HSE06 run on BaPt2Zn2 in I4/mmm, #139 finished: C33 = 118.4 GPa, C44 = 36.62 GPa, Poisson's ratio (Hill) = 0.353, longitudinal acoustic velocity (polycrystalline average) = 3.411 km/s, polycrystalline shear wave velocity = 1.625 km/s, θD^el = 196.6 K
PBEsol run on Ta2W2Ti in I4mm, #107 finished: C33 = 305.8 GPa, C44 = 51.80 GPa, Drude plasma energy ħω_p averaged over directions = 6.242 eV, ħω_p,ab = 6.865 eV, Drude plasma energy ħω_p along the c axis = 4.755 eV, direction-averaged resistivity scaling figure of merit (ρ0λ) = 5.839 10⁻¹⁶ Ω m²
PBEsol run on InGa3AsBi3 in R3m, #160 finished: C33 = 82.45 GPa, C44 = 17.46 GPa, Poisson's ratio (Hill) = 0.307, longitudinal acoustic velocity (polycrystalline average) = 3.161 km/s, polycrystalline shear wave velocity = 1.669 km/s, θD^el = 177.1 K
PBEsol run on Ca2Na2SeTeF2 in P4mm finished: C33 = 73.85 GPa, C44 = 16.48 GPa, Poisson's ratio (Hill) = 0.309, longitudinal acoustic velocity (polycrystalline average) = 4.338 km/s, polycrystalline shear wave velocity = 2.282 km/s, θD^el = 277.5 K
rev-vdW-DF2 run on BaRh2GeAs in I4mm, #107 finished: C33 = 81.29 GPa, C44 = 33.89 GPa, Poisson's ratio (Hill) = 0.280, longitudinal acoustic velocity (polycrystalline average) = 4.113 km/s, polycrystalline shear wave velocity = 2.274 km/s, θD^el = 269.3 K
PBEsol run on RbAgPbF6 in P312, #149 finished: C33 = 18.72 GPa, C44 = 9.44 GPa, Poisson's ratio (Hill) = 0.355, longitudinal acoustic velocity (polycrystalline average) = 2.531 km/s, polycrystalline shear wave velocity = 1.201 km/s, θD^el = 146.9 K
HSE12s run on Ti4AlC2S in P-6m2 finished: C33 = 345.8 GPa, C44 = 149.3 GPa, Poisson's ratio (Hill) = 0.172, longitudinal acoustic velocity (polycrystalline average) = 9.170 km/s, polycrystalline shear wave velocity = 5.773 km/s, θD^el = 806.5 K
PBEsol run on CsYHgBr6 in P312, #149 finished: C33 = 10.62 GPa, C44 = 4.31 GPa, Poisson's ratio (Hill) = 0.373, longitudinal acoustic velocity (polycrystalline average) = 1.965 km/s, polycrystalline shear wave velocity = 0.884 km/s, θD^el = 86.79 K